Calculated properties

We ran ωB97M-V/SMD//B3LYP-D4 on the first intermediate in the aqueous cleavage of the Si-O bond of Si(OH)3-OH by HF with acetic acid (3 further explicit waters, etchant at 1 mol/L, its parts already together, associative path; at this point: adduct) and found that its Wiberg bond index of the Si–O bond to the leaving group is 0.54, its charge of the central Si in Knizia's intrinsic atomic orbital scheme is 1.92 e, its leaving-oxygen IAO charge is -0.88 e and its Wiberg bond index (WBI) for the new Si-F bond is 0.49.

When oxygen at the Σ7 (321)[1̄11] symmetric tilt grain boundary in body-centered cubic tungsten (area per solute atom of 0.94 nm²) is calculated with r2SCAN meta-GGA (remark: only its sign was checked against measurements), the free-surface minus interface segregation energy per solute atom (Rice-Wang, negative = embrittling), with the most stable site on either fracture surface is -2.46 eV and the change in ideal work of separation per area, solute in its most stable free-surface site on either side is -0.42 J m⁻².

When the reaction Si-H* + TiI4 → Si-TiI3* + HI on Si(100)-(2×1), with one H on each dimer atom (1.18 nm² cell) is calculated with r²SCAN+rVV10 (remark: this method missed its lab check on barriers), the activation barrier from the adsorbed state is 1.70 eV and the ΔETS (vs. separated reactants) is 1.25 eV.

We ran DFT-LDA on polar orthorhombic (Pca21) Hf0.5Zr0.5O2 with La on 6.25% of the cation sites and compensating vacancies on 1.56% of the O sites (clamped to the polar phase's (111) plane at +1% biaxial strain, in its own lowest orientation, one quasi-random Hf15Zr15La2O63 cell) (remark: not checked against measurements) and found that its shortest cell edge in the pseudocubic setting is 5.044 Å, its middle pseudocubic lattice parameter is 5.078 Å and its longest edge of the pseudocubic cell is 5.242 Å.